{"formula": "aqueous cleavage of the Si-O bond of SiH3-OSiH3 (a cluster model of hydrogen silsesquioxane) by water (helped by H3PO4)", "case": "3 additional explicit water molecules, 1 M etchant, direct pathway without adduct formation", "xc": "B3LYP-D4/C-PCM", "remark": "this method missed its lab check", "free energy rise between the two structures that determine the ωB97M-V barrier (25 °C) [kJ/mol]": 76.7}
{"formula": "the aqueous oxidation of the Si-As bond of SiH2(OH)-AsH2 (a cluster model of arsenic-doped silicon) by H2O2", "case": "3 further explicit waters, etchant at 1 mol/L, multistep oxidation", "xc": "B3LYP-D4/C-PCM", "remark": "this method missed its lab check", "free energy rise between the two structures that determine the ωB97M-V barrier (25 °C) [kJ/mol]": 91.3}
{"formula": "wet-chemical oxidation of SiGe by aqueous peracetic acid as modeled at the Ge-H bond of the Ge(SiH3)2F-H cluster", "case": "reactants plus 3 explicit H2O, etchant conc. 1 M, multistep oxidative route", "xc": "B3LYP-D4/C-PCM", "remark": "this method missed its lab check; B3LYP-D4 and ωB97M-V disagree, so the saddle may be misplaced; ωB97M-V's barriers for Ge and SiGe are far above those from measured etch rates", "free energy rise between the two structures that determine the ωB97M-V barrier (25 °C) [kJ/mol]": 85.1}
{"formula": "the aqueous cleavage of the Si-N bond of Si(OH)3-NHSiH3 (a cluster model of silicon nitride) by NH2OH (by its O)", "case": "3 further explicit waters, etchant at 1 mol/L, associative path", "xc": "B3LYP-D4/C-PCM", "remark": "this method missed its lab check; ωB97M-V's Si-N barriers are far below those from measured etch rates", "free energy rise between the two structures that determine the ωB97M-V barrier (25 °C) [kJ/mol]": 79.9}
{"formula": "wet-etch step in which aqueous HF2⁻ cleaves SiF3-H at the Si-H bond", "case": "1 M etchant, 3 more waters treated explicitly, associative channel", "xc": "B3LYP-D4/C-PCM", "remark": "this method missed its lab check; rough, as its top isn't a saddle", "free energy rise between the two structures that determine the ωB97M-V barrier (25 °C) [kJ/mol]": 32.2}
{"formula": "hydrolysis of the Ga–As bond in the GaAs cluster model Ga(OH)2(H2O)-AsH2 by H2O in aqueous solution", "case": "neat H₂O, hydrolytic route, 4 added explicit H₂O", "xc": "B3LYP-D4/C-PCM", "remark": "this method missed its lab check; the metal has fewer neighbors than in many solids, so may react far more easily than its film; the metal may hold too few waters; ωB97M-V's barriers on metals are below measured ones", "free energy rise between the two structures that determine the ωB97M-V barrier (25 °C) [kJ/mol]": 74.5}
{"formula": "the aqueous cleavage of the Si-N bond of Si(NH2)2(OH)-NHSiH3 (a cluster model of silicon nitride) by water (helped by ethylenediamine)", "case": "3 further explicit waters, etchant at 1 mol/L, associative path", "xc": "B3LYP-D4/C-PCM", "remark": "this method missed its lab check; ωB97M-V's Si-N barriers are far below those from measured etch rates", "free energy rise between the two structures that determine the ωB97M-V barrier (25 °C) [kJ/mol]": 64.3}
{"formula": "aqueous ring-opening hydrolysis of Si(NH2)2NH(SiH2NH) (a cluster representing silicon nitride) via H3PO4-assisted Si–N cleavage at Si(NH2)2-NH", "case": "1 M etchant, 3 more waters treated explicitly, associative channel", "xc": "B3LYP-D4/C-PCM", "remark": "this method missed its lab check; probably overstates the barrier, as another protonated group would leave first; another path, with a much lower barrier, may be taken instead; ωB97M-V's Si-N barriers are far below those from measured etch rates", "free energy rise between the two structures that determine the ωB97M-V barrier (25 °C) [kJ/mol]": 83.5}
{"formula": "Zr–N hydrolysis step in wet etching of surface-oxidized zirconium nitride by pure water (ZrF3-NHZr(OH)3 cluster)", "case": "neat H₂O, hydrolytic route, 3 added explicit H₂O", "xc": "B3LYP-D4/C-PCM", "remark": "this method missed its lab check; the metal has fewer neighbors than in many solids, so may react far more easily than its film; the metal may hold too few waters; ωB97M-V's barriers on metals are below measured ones; forms with a further bridge, which can be much lower, were left out", "free energy rise between the two structures that determine the ωB97M-V barrier (25 °C) [kJ/mol]": 63.2}
{"formula": "the aqueous cleavage of the Ge-O bond of Ge(OH)2F-OGe(OH)3 (a cluster model of GeO2) by OH⁻", "case": "3 further explicit waters, etchant at 1 mol/L, associative path", "xc": "B3LYP-D4/C-PCM", "remark": "this method missed its lab check", "free energy rise between the two structures that determine the ωB97M-V barrier (25 °C) [kJ/mol]": 47.8}
{"formula": "HF2⁻-induced Ge–O bond breaking in the oxidized-SiGe model compound Ge(OH)2F-OSiH3 in water", "case": "1 M etchant, 3 more waters treated explicitly, associative channel", "xc": "B3LYP-D4/C-PCM", "remark": "this method missed its lab check", "free energy rise between the two structures that determine the ωB97M-V barrier (25 °C) [kJ/mol]": 31.8}
{"formula": "splitting of the Ge-Ge bond by H3PO4 under aqueous conditions in the GeH2(GeH3)-GeH3 cluster representing germanium", "case": "3 additional explicit water molecules, 1 M etchant, direct pathway without adduct formation", "xc": "B3LYP-D4/C-PCM", "remark": "this method missed its lab check; ωB97M-V's barriers for Ge and SiGe are far above those from measured etch rates", "free energy rise between the two structures that determine the ωB97M-V barrier (25 °C) [kJ/mol]": 175.3}
{"formula": "the aqueous cleavage of the Si-O bond of SiF3-OSi(OH)3 (a cluster model of SiO2) by acid hydrolysis with H3O⁺", "case": "3 further explicit waters, etchant at 1 mol/L, associative path", "xc": "B3LYP-D4/C-PCM", "remark": "this method missed its lab check; probably too high, as the hydronium must stay beside the bond", "free energy rise between the two structures that determine the ωB97M-V barrier (25 °C) [kJ/mol]": 62.5}
{"formula": "Si–O bond scission by HF2⁻(aq) in the As-doped oxide cluster model SiF3-OAs(OH)2", "case": "1 M etchant, 3 more waters treated explicitly, associative channel", "xc": "B3LYP-D4/C-PCM", "remark": "this method missed its lab check", "free energy rise between the two structures that determine the ωB97M-V barrier (25 °C) [kJ/mol]": 36.1}
{"formula": "aqueous cleavage of the Si-O bond of Si(OH)3-OCH3 (a cluster model of deposited SiO2) by acid hydrolysis with H3O⁺", "case": "1 M etchant, 3 more waters treated explicitly, associative channel", "xc": "B3LYP-D4/C-PCM", "remark": "this method missed its lab check; probably too high, as the hydronium must stay beside the bond", "free energy rise between the two structures that determine the ωB97M-V barrier (25 °C) [kJ/mol]": 75.1}
{"formula": "SiF3-OAs(OH)2 + HF reaction (aqueous, Si-O cleavage, As-doped oxide cluster model)", "case": "1 M etchant, 3 more waters treated explicitly, associative channel", "xc": "B3LYP-D4/C-PCM", "remark": "this method missed its lab check", "free energy rise between the two structures that determine the ωB97M-V barrier (25 °C) [kJ/mol]": 30.4}
{"formula": "aqueous Si(OSiH3)3-OH + HF + H3O⁺ reaction (Si–O cleavage, SiO2 cluster model)", "case": "1 M pre-complexed etchant, +3 explicit H2O, associative route", "xc": "B3LYP-D4/C-PCM", "remark": "this method missed its lab check", "free energy rise between the two structures that determine the ωB97M-V barrier (25 °C) [kJ/mol]": 78.2}
{"formula": "Si–Si bond oxidation in Si(SiH3)(OH)F-SiH3 (Si cluster model) by aqueous HO2⁻", "case": "reactants plus 3 explicit H2O, etchant conc. 1 M, multistep oxidative route", "xc": "B3LYP-D4/C-PCM", "remark": "this method missed its lab check", "free energy rise between the two structures that determine the ωB97M-V barrier (25 °C) [kJ/mol]": 45.1}
{"formula": "the aqueous cleavage of the Sn-O bond of Sn(OH)3-OSn(OH)3 (a cluster model of SnO2) by F⁻", "case": "3 further explicit waters, etchant at 1 mol/L, a path on which the metal first binds the new group", "xc": "B3LYP-D4/C-PCM", "remark": "this method missed its lab check; another path, with a much lower barrier, may be taken instead; the metal has fewer neighbors than in many solids, so may react far more easily than its film; the metal may hold too few waters; ωB97M-V's barriers on metals are below measured ones; forms with a further bridge, which can be much lower, were left out", "free energy rise between the two structures that determine the ωB97M-V barrier (25 °C) [kJ/mol]": 41.5}
{"formula": "the aqueous cleavage of the Hf-O bond of Hf(OH)3-OHf(OH)3 (a cluster model of HfO2) by HF with H3O⁺", "case": "3 further explicit waters, etchant at 1 mol/L, its parts already together, a path on which the metal first binds the new group", "xc": "B3LYP-D4/C-PCM", "remark": "this method missed its lab check; the metal has fewer neighbors than in many solids, so may react far more easily than its film; the metal may hold too few waters; ωB97M-V's barriers on metals are below measured ones; forms with a further bridge, which can be much lower, were left out", "free energy rise between the two structures that determine the ωB97M-V barrier (25 °C) [kJ/mol]": 58.5}
{"formula": "aqueous etch step in which acetic acid breaks the Si-O bond of the SiO2 model cluster Si(OH)3-OSiH3", "case": "1 M etchant, 3 more waters treated explicitly, associative channel", "xc": "B3LYP-D4/C-PCM", "remark": "this method missed its lab check", "free energy rise between the two structures that determine the ωB97M-V barrier (25 °C) [kJ/mol]": 71.9}
{"formula": "aqueous Ga-As scission with OH⁻ as the etching species (Ga(OH)2(H2O)-AsH2 cluster for GaAs)", "case": "6 additional explicit water molecules, 1 M etchant, hydrolysis", "xc": "B3LYP-D4/C-PCM", "remark": "this method missed its lab check; rough, as its top isn't a saddle; the metal has fewer neighbors than in many solids, so may react far more easily than its film; the metal may hold too few waters; ωB97M-V's barriers on metals are below measured ones", "free energy rise between the two structures that determine the ωB97M-V barrier (25 °C) [kJ/mol]": 88.1}
{"formula": "the aqueous cleavage of the Si-C bond of Si(CH2SiH3)F2-CH2SiH3 (a cluster model of SiC or SiCO) by HF2⁻", "case": "3 further explicit waters, etchant at 1 mol/L, associative path", "xc": "B3LYP-D4/C-PCM", "remark": "this method missed its lab check", "free energy rise between the two structures that determine the ωB97M-V barrier (25 °C) [kJ/mol]": 165.7}
{"formula": "the aqueous cleavage of the B-N bond of B(OH)2-NHSiH3 (a cluster model of SiBN) by HF2⁻", "case": "3 further explicit waters, etchant at 1 mol/L, associative path", "xc": "B3LYP-D4/C-PCM", "remark": "this method missed its lab check", "free energy rise between the two structures that determine the ωB97M-V barrier (25 °C) [kJ/mol]": 71.7}
{"formula": "the aqueous cleavage of the Ge-Si bond of Ge(SiH3)2F-SiH3 (a cluster model of SiGe) by HF2⁻", "case": "3 further explicit waters, etchant at 1 mol/L, direct path with no adduct", "xc": "B3LYP-D4/C-PCM", "remark": "this method missed its lab check; ωB97M-V's barriers for Ge and SiGe are far above those from measured etch rates", "free energy rise between the two structures that determine the ωB97M-V barrier (25 °C) [kJ/mol]": 164.0}
{"formula": "attack by two HF(aq) on the SiN_x model cluster SiF3-NHSiH3 with rupture of the Si–N bond", "case": "1 M pre-complexed etchant, +3 explicit H2O, associative route", "xc": "B3LYP-D4/C-PCM", "remark": "this method missed its lab check; rough, as its top isn't a saddle; ωB97M-V's Si-N barriers are far below those from measured etch rates", "free energy rise between the two structures that determine the ωB97M-V barrier (25 °C) [kJ/mol]": 47.2}
{"formula": "aqueous-phase reaction of H2O with Si(SiH3)2F-SiH3 (Si cluster model) that breaks the Si-Si bond", "case": "3 additional explicit water molecules, pure water, associative mechanism", "xc": "B3LYP-D4/C-PCM", "remark": "this method missed its lab check", "free energy rise between the two structures that determine the ωB97M-V barrier (25 °C) [kJ/mol]": 113.1}
{"formula": "aqueous cleavage of the Si-Si bond of SiH3-SiH3 (a cluster model of silicon) by water", "case": "direct mechanism in pure water, no adduct, 3 extra explicit H2O", "xc": "B3LYP-D4/C-PCM", "remark": "this method missed its lab check", "free energy rise between the two structures that determine the ωB97M-V barrier (25 °C) [kJ/mol]": 146.6}
{"formula": "aqueous-phase Si–O bond scission in the SiO2 model cluster Si(OH)2F-OSi(OH)3 by H2O with the assistance of ethylenediamine (EDA)", "case": "1 M etchant, 3 more waters treated explicitly, associative channel", "xc": "B3LYP-D4/C-PCM", "remark": "this method missed its lab check", "free energy rise between the two structures that determine the ωB97M-V barrier (25 °C) [kJ/mol]": 62.0}
{"formula": "water attack on a Si(CH2SiH3)2(OH)-CH2SiH3 cluster representing SiC or SiCO with Si–C bond rupture in aqueous medium", "case": "direct mechanism in pure water, no adduct, 3 extra explicit H2O", "xc": "B3LYP-D4/C-PCM", "remark": "this method missed its lab check", "free energy rise between the two structures that determine the ωB97M-V barrier (25 °C) [kJ/mol]": 194.1}
{"formula": "the aqueous cleavage of the Si-O bond of SiF3-OAs(OH)2 (a cluster model of arsenic-doped oxide) by OH⁻", "case": "3 further explicit waters, etchant at 1 mol/L, associative path", "xc": "B3LYP-D4/C-PCM", "remark": "this method missed its lab check", "free energy rise between the two structures that determine the ωB97M-V barrier (25 °C) [kJ/mol]": 61.2}
{"formula": "the aqueous cleavage of the Si-O bond of Si(CH3)3-OSi(OH)3 (a cluster model of a silylated oxide or low-k film) by water (helped by acetic acid)", "case": "3 further explicit waters, etchant at 1 mol/L, direct path with no adduct", "xc": "B3LYP-D4/C-PCM", "remark": "this method missed its lab check", "free energy rise between the two structures that determine the ωB97M-V barrier (25 °C) [kJ/mol]": 93.6}